First-principles data

[r2SCAN+D3(BJ)-ATM] orthorhombic TaVS5 (No. 25), +0.75% [100]/[010] shear strain: electronic DOS in a window of about ±0.2 eV centered on the Fermi energy = 0.220 states/eV per atom